Simulation summary

A freestanding sheet of cadmium chloride CdCl₂ (parallel bilayer, Cl-on-Cd stacking) was studied in r²SCAN+D3(BJ), where its calculated band gap equals 4.46 eV. BiFeO3 (R3c) was studied in PBEsol (remark: not the ground state), where its calculated band gap equals 0.00 eV. A freestanding sheet of BiSbTe₃ was studied in r²SCAN+D4, where its calculated band gap equals 1.09 eV. In2Ga2SbAs3 (R3m) was studied in PBE+D3(BJ), where its calculated band gap equals 0.00 eV. Within HSE06, TaAs2 (C2/m) (remark: doubtful: so small a gap may close between the k-points) is found to have a calculated band gap of 0.10 eV. Within PBE, AlIn₂As₂Sb (Imm2) is found to have a calculated band gap of 0.00 eV. Within PBE+rVV10L, TaNbCS (Imm2) is found to have a calculated band gap of 0.00 eV. Within PBE, Ta4GeSi7 (Imm2) is found to have a calculated band gap of 0.00 eV. Within GW (G0W0 from PBE), 2H-WSe₂ (P6₃/mmc) is found to have a calculated band gap of 1.23 eV. Experiment gives it a band gap of 1.2 eV (2H, bulk, indirect). Within PBEsol, SnIn₃PdCuAu₂ (Pmm2) (3/3 SL) is found to have a calculated band gap of 0.00 eV. Within PBE+D3(BJ), CsMgBr3 (P63/mmc) is found to have a calculated band gap of 4.24 eV. ordered SnS₀.₅Se₀.₅ (P4/mmm) was studied in optB88-vdW, where its calculated band gap equals 0.00 eV. ordered Sn₀.₂₅Ge₀.₇₅Te₀.₅Se₀.₅ (R3m) (2/2 SL) was studied in GW (G0W0 from PBEsol), where its calculated band gap equals 0.41 eV. A freestanding sheet of GeC (bilayer, one layer rotated by 180°, C at the hollow site) was studied in LDA (VWN), where its calculated band gap equals 1.10 eV. Within r²SCAN, In2GaAlSb2As2 (P-4m2) (4 + 4 superlattice) is found to have a calculated band gap of 0.35 eV. A freestanding sheet of molybdenum sulfide MoS₂ (180°-twisted bilayer, S-on-Mo stacking) was studied in LDA, where its calculated band gap equals 1.14 eV.